Crystal & Space group & Method & Remark & Energy relative to the composition-weighted average of CuBS2 and AuBS2 in their P21 forms [meV atom⁻¹] \\
\hline
CuAuB2S4 & P1 & WC & doubtful: it includes the strain energy of another functional's geometry & 10.37 \\